First-principles data

| Compound | Case | Theory | Remark | Thermodynamic energy threshold E_thr at 0 K [eV] |
|---|---|---|---|---|
| gas-phase dissociative ionization e⁻ + BMe2(OSiH3) → BMe2 + SiH3O⁺ (rearranged) + 2 e⁻ | - | CCSD(T)//ωB97X-D3(BJ) | not checked against measurements | 12.63 |
| gas-phase dissociative ionization e⁻ + GaMe2(iPr) → GaMe2⁺ + iPr + 2 e⁻ | - | B2GP-PLYP-D3(BJ)//ωB97X-D3(BJ) | not checked against measurements | 8.68 |
| gas-phase ion-pair formation e⁻ + SiF2(OMe) → SiF(OMe)⁺ + F⁻ + e⁻ | - | CCSD(T)//ωB97X-D3(BJ) | not checked against measurements | 10.68 |
| the gas-phase dissociative electron attachment e⁻ + PdOCl → PdO + Cl⁻ | - | PBE0-D3(BJ)//ωB97X-D3(BJ) | not checked against measurements | -0.40 |
| the gas-phase dissociative ionization e⁻ + PhCF3 → Ph + CF3⁺ + 2 e⁻ | parent molecule: trifluoromethylbenzene | ωB97M-V//ωB97X-D3(BJ) | - | 13.71 |
| the gas-phase dissociative electron attachment e⁻ + RhCp(NMe3) → Rh(NMe3) + Cp⁻ | - | B2GP-PLYP-D3(BJ)//ωB97X-D3(BJ) | not checked against measurements | 1.65 |
| gas-phase dissociative electron attachment e⁻ + BH2Et → BH2⁻ + C2H5 | - | CCSD(T)//ωB97X-D3(BJ) | not checked against measurements; a ground state's spin is unsure | 4.07 |
| N⁺ fragment ion production via e⁻ + NCO → CO + N⁺ + 2e⁻ in the gas phase | parent molecule: the neutral radical of the isocyanato ligand | PBE0-D3(BJ)//ωB97X-D3(BJ) | not checked against measurements | 17.56 |
| fragmentation of gaseous Co(O2CH) into Co⁻ and O2CH upon electron attachment | - | ωB97M-V//ωB97X-D3(BJ) | not checked against measurements | 3.19 |
| the gas-phase dissociative electron attachment e⁻ + ZnH(hmds) → Zn(hmds) + H⁻ | hmds: bis(trimethylsilyl)amido | r²SCAN-D4//ωB97X-D3(BJ) | not checked against measurements | 2.75 |
| gas-phase dissociative electron attachment e⁻ + AlH2(vinyl) → AlH(vinyl) + H⁻ | - | ωB97M-V//ωB97X-D3(BJ) | not checked against measurements | 2.93 |
| gas-phase ion-pair formation e⁻ + butyrolactone → C4H5O2⁺ (SMILES O=C1[CH]CCO1) (rearranged) + H⁻ + e⁻ | parent molecule: γ-butyrolactone | CCSD(T)//ωB97X-D3(BJ) | not checked against measurements | 11.87 |
| the gas-phase dissociative ionization e⁻ + BCl3(AsH3) → BCl2(AsH3) + Cl⁺ + 2 e⁻ | - | CCSD(T)//ωB97X-D3(BJ) | not checked against measurements | 17.51 |
| dissociative attachment of a free electron to InHBr2 (gas phase, products InHBr⁻ and Br) | - | B2GP-PLYP-D3(BJ)//ωB97X-D3(BJ) | not checked against measurements | 1.16 |
| dissociative electron attachment to gas-phase SiH(NSi2H6) producing SiH⁻ and NSi2H6 | - | ωB97M-V//ωB97X-D3(BJ) | not checked against measurements | 3.55 |
| dissociative electron attachment to gas-phase ZrF3(OH) producing ZrF3⁻ and OH | - | PBE0-D3(BJ)//ωB97X-D3(BJ) | not checked against measurements | 4.49 |
| reaction SbOCl2(g) + e⁻ → SbOCl⁺(g) + Cl⁻(g) + e⁻ | - | ωB97M-V//ωB97X-D3(BJ) | not checked against measurements | 8.12 |
| gas-phase dissociative electron attachment e⁻ + AlMe2Et → AlMe2⁻ + C2H5 | - | CCSD(T)//ωB97X-D3(BJ) | not checked against measurements | 2.32 |
| gas-phase dissociative electron attachment e⁻ + MoCp2Me2 → MoCpMe2⁻ + Cp | - | r²SCAN-D4//ωB97X-D3(BJ) | not checked against measurements; a ground state's spin is unsure | 2.76 |
| gas-phase ion-pair formation e⁻ + WOCl4(SMe2) → WCl4(SMe2)⁺ + O⁻ + e⁻ | - | PBE0-D3(BJ)//ωB97X-D3(BJ) | not checked against measurements | 11.58 |
| dissociative electron attachment to gas-phase Co(OH)2 producing Co(OH)⁻ and OH | - | r²SCAN-D4//ωB97X-D3(BJ) | not checked against measurements | 3.10 |
| dissociative ionization of gaseous Mo(CF3)F5 by electron impact to give MoF5 + CF3⁺ + 2 e⁻ | - | PBE0-D3(BJ)//ωB97X-D3(BJ) | not checked against measurements | 9.88 |
| gas-phase dissociative ionization e⁻ + GeH2(tBu) → GeH(tBu) + H⁺ + 2 e⁻ | - | B2GP-PLYP-D3(BJ)//ωB97X-D3(BJ) | not checked against measurements | 15.96 |
| dissociative electron attachment to gas-phase Mg(O2CH)2 forming O2CH⁻ and Mg(O2CH) | - | B2GP-PLYP-D3(BJ)//ωB97X-D3(BJ) | not checked against measurements | 2.14 |
| dissociative electron ionisation of an isolated Ru(CO)4 molecule into Ru(CO)3⁺, neutral CO and 2 outgoing electrons | - | B2GP-PLYP-D3(BJ)//ωB97X-D3(BJ) | not checked against measurements | 9.61 |
| gas-phase dissociative electron attachment e⁻ + AlMe2(hfac) → AlMe2⁻ + hfac | hfac: hexafluoroacetylacetonato | ωB97M-V//ωB97X-D3(BJ) | not checked against measurements | 5.14 |
| gas-phase dissociative ionization e⁻ + InCl3(PMe3) → InCl2(PMe3)⁺ + Cl + 2 e⁻ | - | r²SCAN-D4//ωB97X-D3(BJ) | not checked against measurements | 10.36 |
| the gas-phase dissociative electron attachment e⁻ + HfCl4(CO) → HfCl3(CO)⁻ + Cl | - | ωB97M-V//ωB97X-D3(BJ) | not checked against measurements | 2.56 |
| gas-phase dissociative ionization e⁻ + EtCOMe → CH3C(O)CH2⁺ (rearranged) + CH3 + 2 e⁻ | parent molecule: 2-butanone | ωB97M-V//ωB97X-D3(BJ) | - | 10.31 |
| gas-phase dissociative ionization e⁻ + Ru(allyl)Br(CO) → Ru(allyl)(CO) + Br⁺ + 2 e⁻ | - | ωB97M-V//ωB97X-D3(BJ) | not checked against measurements | 15.00 |
| gas-phase dissociative ionization e⁻ + Al(NEt2)3 → Al(NEt2)2 + NEt2⁺ (rearranged) + 2 e⁻ | - | PBE0-D3(BJ)//ωB97X-D3(BJ) | not checked against measurements | 8.91 |
| gas-phase dissociative ionization e⁻ + InMe(OH) → InMe⁺ + OH + 2 e⁻ | - | ωB97M-V//ωB97X-D3(BJ) | not checked against measurements | 9.84 |